Relaxed structures from a DFT study of SiMe3(NMe2) adsorbed on Cu(100), with half a layer of Cl in fourfold hollows (c(2×2))

They can include metastable forms and reference structures, such as a clean host or a free molecule. Learned potentials proposed many of the starting structures, and made any amorphous part.

A slab (C5Cl8Cu64H15NSi), relaxed in r2SCAN+rVV10 with the first 32 atoms held:
94
Lattice="10.07 0 0 0 10.07 0 0 0 28" pbc="T T F"
Cu 1.259 1.259 5
Cu 3.776 1.259 5
Cu 6.294 1.259 5
Cu 8.811 1.259 5
Cu 1.259 3.776 5
Cu 3.776 3.776 5
Cu 6.294 3.776 5
Cu 8.811 3.776 5
Cu 1.259 6.294 5
Cu 3.776 6.294 5
Cu 6.294 6.294 5
Cu 8.811 6.294 5
Cu 1.259 8.811 5
Cu 3.776 8.811 5
Cu 6.294 8.811 5
Cu 8.811 8.811 5
Cu 0 0 6.78
Cu 2.518 0 6.78
Cu 5.035 0 6.78
Cu 7.553 0 6.78
Cu 0 2.518 6.78
Cu 2.518 2.518 6.78
Cu 5.035 2.518 6.78
Cu 7.553 2.518 6.78
Cu 0 5.035 6.78
Cu 2.518 5.035 6.78
Cu 5.035 5.035 6.78
Cu 7.553 5.035 6.78
Cu 0 7.553 6.78
Cu 2.518 7.553 6.78
Cu 5.035 7.553 6.78
Cu 7.553 7.553 6.78
Cu 1.258 1.258 8.585
Cu 3.776 1.256 8.567
Cu 6.295 1.258 8.582
Cu 8.813 1.26 8.57
Cu 1.257 3.776 8.569
Cu 3.776 3.777 8.578
Cu 6.296 3.777 8.567
Cu 8.812 3.777 8.585
Cu 1.258 6.295 8.582
Cu 3.777 6.296 8.569
Cu 6.295 6.295 8.585
Cu 8.81 6.293 8.57
Cu 1.26 8.813 8.57
Cu 3.776 8.811 8.585
Cu 6.293 8.81 8.57
Cu 8.812 8.811 8.583
Cu 0.001 0.001 10.369
Cu 2.518 0.001 10.37
Cu 5.035 0 10.367
Cu 0.001 2.518 10.371
Cu 2.516 2.517 10.36
Cu 5.037 2.516 10.354
Cu 7.553 2.518 10.367
Cu -0.001 5.034 10.367
Cu 2.517 5.036 10.359
Cu 5.036 5.037 10.36
Cu 7.552 5.035 10.37
Cu 2.519 7.554 10.368
Cu 5.034 7.552 10.371
Cu 7.551 7.552 10.369
Cu 10.069 7.554 10.363
Cu 7.554 10.069 10.363
Cl 1.263 1.259 12.034
Cl 6.303 1.25 12.024
Cl 3.784 3.769 11.997
Cl 8.803 3.775 12.03
Cl 1.25 6.301 12.017
Cl 6.292 6.291 12.034
Cl 3.778 8.821 12.031
Cl 8.812 8.81 12.025
H 1.372 3.801 13.813
H 3.733 6.182 13.812
H 4.279 1.559 14.121
H 6.002 3.315 14.119
C 1.307 4.051 14.874
C 3.479 6.246 14.872
H 2.796 1.808 15.05
C 3.87 1.994 15.044
C 5.563 3.706 15.047
H 0.58 4.861 14.978
H 2.66 6.963 14.971
N 4.151 3.409 15.11
H 5.736 4.782 15.067
H 0.899 3.183 15.398
H 4.34 6.666 15.398
Si 2.959 4.589 15.564
H 4.319 1.445 15.886
H 6.117 3.253 15.883
C 2.804 4.745 17.427
H 2.054 5.491 17.701
H 2.508 3.795 17.88
H 3.753 5.047 17.878

A slab (C5Cl8Cu64H15NSi), relaxed in r2SCAN+rVV10 with the first 32 atoms held:
94
Lattice="10.07 0 0 0 10.07 0 0 0 28" pbc="T T F"
Cu 1.259 1.259 5
Cu 3.776 1.259 5
Cu 6.294 1.259 5
Cu 8.811 1.259 5
Cu 1.259 3.776 5
Cu 3.776 3.776 5
Cu 6.294 3.776 5
Cu 8.811 3.776 5
Cu 1.259 6.294 5
Cu 3.776 6.294 5
Cu 6.294 6.294 5
Cu 8.811 6.294 5
Cu 1.259 8.811 5
Cu 3.776 8.811 5
Cu 6.294 8.811 5
Cu 8.811 8.811 5
Cu 0 0 6.78
Cu 2.518 0 6.78
Cu 5.035 0 6.78
Cu 7.553 0 6.78
Cu 0 2.518 6.78
Cu 2.518 2.518 6.78
Cu 5.035 2.518 6.78
Cu 7.553 2.518 6.78
Cu 0 5.035 6.78
Cu 2.518 5.035 6.78
Cu 5.035 5.035 6.78
Cu 7.553 5.035 6.78
Cu 0 7.553 6.78
Cu 2.518 7.553 6.78
Cu 5.035 7.553 6.78
Cu 7.553 7.553 6.78
Cu 1.258 1.258 8.582
Cu 3.777 1.256 8.569
Cu 6.295 1.258 8.585
Cu 8.811 1.26 8.57
Cu 1.257 3.777 8.569
Cu 3.776 3.776 8.578
Cu 6.297 3.776 8.567
Cu 8.812 3.776 8.586
Cu 1.258 6.294 8.585
Cu 3.776 6.296 8.567
Cu 6.295 6.295 8.582
Cu 8.813 6.293 8.57
Cu 1.26 8.81 8.57
Cu 3.776 8.812 8.585
Cu 6.293 8.813 8.57
Cu 8.812 8.812 8.583
Cu 2.519 -0.001 10.368
Cu 5.035 0.001 10.371
Cu 7.552 0.001 10.369
Cu 0 2.519 10.368
Cu 2.518 2.517 10.36
Cu 5.036 2.516 10.359
Cu 7.552 2.518 10.37
Cu 0.002 5.034 10.371
Cu 2.517 5.035 10.36
Cu 5.038 5.037 10.354
Cu 7.554 5.035 10.366
Cu 0.002 7.551 10.369
Cu 2.519 7.552 10.37
Cu 5.036 7.553 10.366
Cu 7.555 7.554 10.362
Cu 0 10.069 10.364
Cl 1.254 1.252 12.019
Cl 6.294 1.262 12.033
Cl 3.785 3.783 11.997
Cl 8.805 3.777 12.031
Cl 1.264 6.292 12.034
Cl 6.306 6.303 12.023
Cl 3.779 8.802 12.03
Cl 8.814 8.812 12.025
H 3.75 1.355 13.812
H 1.4 3.734 13.831
H 6.032 4.23 14.092
H 4.307 5.982 14.117
C 3.515 1.293 14.876
C 1.345 3.487 14.893
H 2.699 0.575 14.992
H 0.62 2.676 15.005
H 5.777 2.758 15.035
C 5.603 3.833 15.023
C 3.909 5.545 15.044
N 4.191 4.13 15.103
H 2.835 5.729 15.062
H 4.386 0.876 15.388
H 0.941 4.356 15.419
Si 3.003 2.951 15.57
H 6.166 4.282 15.855
H 4.367 6.093 15.882
C 2.865 2.804 17.434
H 2.115 2.06 17.719
H 3.816 2.502 17.88
H 2.574 3.756 17.885

A slab (C5Cl8Cu64H15NSi), relaxed in rev-vdW-DF2 with the first 32 atoms held:
94
Lattice="10.204 0 0 0 10.204 0 0 0 28.3724" pbc="T T F"
Cu 1.276 1.276 5.066
Cu 3.826 1.276 5.066
Cu 6.378 1.276 5.066
Cu 8.928 1.276 5.066
Cu 1.276 3.826 5.066
Cu 3.826 3.826 5.066
Cu 6.378 3.826 5.066
Cu 8.928 3.826 5.066
Cu 1.276 6.378 5.066
Cu 3.826 6.378 5.066
Cu 6.378 6.378 5.066
Cu 8.928 6.378 5.066
Cu 1.276 8.928 5.066
Cu 3.826 8.928 5.066
Cu 6.378 8.928 5.066
Cu 8.928 8.928 5.066
Cu 0 0 6.87
Cu 2.551 0 6.87
Cu 5.102 0 6.87
Cu 7.653 0 6.87
Cu 0 2.551 6.87
Cu 2.551 2.551 6.87
Cu 5.102 2.551 6.87
Cu 7.653 2.551 6.87
Cu 0 5.102 6.87
Cu 2.551 5.102 6.87
Cu 5.102 5.102 6.87
Cu 7.653 5.102 6.87
Cu 0 7.653 6.87
Cu 2.551 7.653 6.87
Cu 5.102 7.653 6.87
Cu 7.653 7.653 6.87
Cu 1.275 1.275 8.695
Cu 3.826 1.273 8.678
Cu 6.38 1.274 8.692
Cu 8.931 1.276 8.681
Cu 1.274 3.826 8.679
Cu 3.826 3.827 8.687
Cu 6.381 3.828 8.678
Cu 8.93 3.827 8.696
Cu 1.275 6.378 8.692
Cu 3.828 6.38 8.679
Cu 6.379 6.378 8.694
Cu 8.928 6.377 8.681
Cu 1.277 8.93 8.681
Cu 3.827 8.928 8.695
Cu 6.378 8.927 8.681
Cu 8.93 8.928 8.693
Cu 0.002 0.001 10.496
Cu 2.552 0.001 10.497
Cu 5.103 0 10.493
Cu 5.105 2.549 10.479
Cu 0.002 2.551 10.498
Cu 2.551 2.55 10.486
Cu 7.655 2.552 10.493
Cu 0.001 5.101 10.495
Cu 2.552 5.102 10.486
Cu 5.104 5.103 10.486
Cu 7.653 5.101 10.497
Cu 0 7.654 10.492
Cu 2.553 7.653 10.495
Cu 5.102 7.652 10.497
Cu 7.653 7.653 10.495
Cu 7.656 10.202 10.489
Cl 3.837 3.817 12.142
Cl 1.283 1.277 12.18
Cl 6.392 1.264 12.167
Cl 8.924 3.826 12.177
Cl 1.272 6.382 12.165
Cl 6.38 6.376 12.177
Cl 3.83 8.938 12.175
Cl 8.934 8.927 12.169
H 1.461 3.86 14.036
H 3.792 6.243 14.005
H 4.482 1.517 14.342
H 6.195 3.267 14.301
C 1.438 4.062 15.118
H 5.894 4.811 15.135
C 3.605 6.277 15.088
H 2.956 1.803 15.214
C 4.037 1.996 15.234
N 4.311 3.42 15.239
C 5.727 3.727 15.191
H 0.705 4.867 15.289
H 2.788 6.995 15.261
H 1.058 3.162 15.624
H 4.504 6.683 15.576
Si 3.118 4.595 15.764
H 4.464 1.486 16.123
H 6.268 3.338 16.079
C 3.048 4.69 17.646
H 2.299 5.427 17.977
H 2.777 3.718 18.085
H 4.021 4.99 18.065

A slab (C5Cl8Cu64H15NSi), relaxed in vdW-DF2 with the first 32 atoms held:
94
Lattice="10.6168 0 0 0 10.6168 0 0 0 29.5204" pbc="T T F"
Cu 1.327 1.327 5.272
Cu 3.981 1.327 5.272
Cu 6.636 1.327 5.272
Cu 9.289 1.327 5.272
Cu 1.327 3.981 5.272
Cu 3.981 3.981 5.272
Cu 6.636 3.981 5.272
Cu 9.289 3.981 5.272
Cu 1.327 6.636 5.272
Cu 3.981 6.636 5.272
Cu 6.636 6.636 5.272
Cu 9.289 6.636 5.272
Cu 1.327 9.289 5.272
Cu 3.981 9.289 5.272
Cu 6.636 9.289 5.272
Cu 9.289 9.289 5.272
Cu 0 0 7.148
Cu 2.655 0 7.148
Cu 5.308 0 7.148
Cu 7.963 0 7.148
Cu 0 2.655 7.148
Cu 2.655 2.655 7.148
Cu 5.308 2.655 7.148
Cu 7.963 2.655 7.148
Cu 0 5.308 7.148
Cu 2.655 5.308 7.148
Cu 5.308 5.308 7.148
Cu 7.963 5.308 7.148
Cu 0 7.963 7.148
Cu 2.655 7.963 7.148
Cu 5.308 7.963 7.148
Cu 7.963 7.963 7.148
Cu 1.323 1.325 9.045
Cu 3.98 1.319 9.037
Cu 6.638 1.324 9.042
Cu 9.291 1.327 9.044
Cu 1.321 3.979 9.038
Cu 3.981 3.982 9.027
Cu 6.643 3.983 9.037
Cu 9.289 3.983 9.047
Cu 1.324 6.638 9.04
Cu 3.983 6.642 9.038
Cu 6.638 6.64 9.046
Cu 9.288 6.635 9.045
Cu 1.327 9.29 9.045
Cu 3.979 9.29 9.048
Cu 6.635 9.288 9.044
Cu 9.29 9.289 9.043
Cu -0.001 0.002 10.911
Cu 5.306 -0.001 10.909
Cu 2.648 2.65 10.885
Cu 5.314 2.648 10.876
Cu 0.002 2.652 10.912
Cu 7.962 2.655 10.908
Cu -0.001 5.306 10.907
Cu 2.652 5.31 10.88
Cu 5.311 5.313 10.886
Cu 7.965 5.307 10.914
Cu 2.656 7.963 10.908
Cu 5.311 7.96 10.913
Cu 7.96 7.962 10.911
Cu 10.616 7.963 10.904
Cu 2.656 10.614 10.914
Cu 7.964 10.615 10.904
Cl 3.989 3.967 12.61
Cl 1.359 1.302 12.682
Cl 6.645 1.315 12.673
Cl 9.305 3.953 12.679
Cl 1.319 6.642 12.662
Cl 6.651 6.595 12.684
Cl 4.008 9.272 12.68
Cl 9.289 9.283 12.665
H 1.548 4.021 14.491
H 3.928 6.388 14.51
H 4.581 1.615 14.84
H 6.314 3.338 14.856
C 1.516 4.208 15.567
C 3.732 6.412 15.585
H 3.035 1.905 15.651
C 4.109 2.077 15.715
C 5.846 3.803 15.733
H 6.026 4.877 15.683
H 0.791 5.01 15.739
N 4.406 3.515 15.758
H 2.931 7.138 15.757
H 1.127 3.309 16.054
H 4.629 6.791 16.082
Si 3.201 4.723 16.247
H 4.494 1.559 16.607
H 6.353 3.405 16.625
C 3.101 4.807 18.143
H 2.362 5.549 18.461
H 2.808 3.842 18.567
H 4.064 5.087 18.579
